First-principles data

| crystal | space group | system | theory | remark | result |
|---|---|---|---|---|---|
| aminated (001) surface of monoclinic HfO2 with 3.8 bridging NH2 and 3.8 bridging OH groups per nm² | - | O atom (in CHO2; bonded to C, and to 2 Hf of the surface) of reacted HCOOH (split into CHO2 (on Hf) and H (on N)), surface concentration Γ = 0.95 nm⁻² | r2SCAN on r2SCAN+rVV10 geometries | the surface is metastable, as it has a lower form; other products may be lower | net Bader charge of the oxygen atom in the ground state -1.29 e; O Bader charge (core-hole state, incl. hole charge) -0.75 e; gain in QTAIM electron population of the adsorbate due to the core hole (exaggerates the charge transfer) 0.23 |
| hexagonal La2O3 | P-3m1 | Al on La's site next to Ge on La's site, charge -3 | r2SCAN meta-GGA | - | atoms-in-molecules (AIM) charge of one oxygen atom 0.9 Å from the defect's center -1.53 e; atoms-in-molecules (AIM) charge of one lanthanum atom 2.6 Å from the defect's center 2.00 e; atoms-in-molecules (AIM) charge of one lanthanum atom 2.8 Å from the defect's center 2.09 e; atoms-in-molecules (AIM) charge of one oxygen atom 2.8 Å from the defect's center -1.50 e; atoms-in-molecules (AIM) charge of one lanthanum atom 3.0 Å from the defect's center 2.03 e; q_Bader(O) for one atom 3.0 Å from the defect center (lower of 2 distinct values at this distance) -1.54 e |
| hydroxylated α-Al2O3(0001), with 15.3 bridging OH per nm² | - | O atom (in C3NiO3; bonded to C; one of 3 alike) of the adsorbed product of the step Ni(CO)4 → Ni(CO)3* + CO, coverage 0.73 per nm² | r2SCAN on r2SCAN+rVV10 geometries | the product may have lower forms | net Bader charge of the oxygen atom in the ground state -1.16 e; spread of initial-state O 1s binding-energy shifts over like sites (maximum minus minimum) 0.15 eV |
| monoclinic ZrO2 | - | Os replacing Zr, in the q = -2 charge state | r2SCAN meta-GGA | - | atoms-in-molecules (AIM) charge of one oxygen atom 2.0 Å from the defect's center -1.21 e; q_Bader(O) for one atom 2.1 Å from the defect center (lower of 2 distinct values at this distance) -1.29 e; q_Bader(O) at 2.1 Å from the defect centre (mean of 2 atoms, higher-valued of 2 distinct sets there) -1.21 e; atoms-in-molecules (AIM) charge of one oxygen atom 2.2 Å from the defect's center -1.32 e; atoms-in-molecules (AIM) charge of one oxygen atom 2.3 Å from the defect's center -1.30 e; atoms-in-molecules (AIM) charge of one zirconium atom 2.8 Å from the defect's center 2.54 e |
| β-Ga2O3 | C2/m | Ni replacing Ga, charge state +1, at the Ga site coordinated by 6 O at 1.94–2.07 Å | r2SCAN meta-GGA | - | average Bader charge of 6 O atoms 1.9 Å from the defect center -1.14 e; average Bader charge of 4 Ga atoms 3.1 Å from the defect center 1.99 e; average Bader charge of 3 Ga atoms 3.3 Å from the defect center 1.91 e; average Bader charge of 2 Ga atoms 3.4 Å from the defect center 1.91 e |
| dried non-crystalline SiO2 with strained, surface-exposed Si and free OH at an areal density of 1.4 nm⁻² | - | surface O atom (bonded to 2 Si, and to Sn of the adsorbate; 0.7 Å below the adsorbate-free surface's top heavy atom) beside intact adsorbed Sn(NMe2)4, surface concentration Γ = 0.69 nm⁻² | r2SCAN on r2SCAN+rVV10 geometries | one small patch, and a learned potential made the glass; the surface is metastable, as it has a lower form | net Bader charge of the oxygen atom in the ground state -1.50 e; O Bader charge (core-hole state, incl. hole charge) -0.91 e |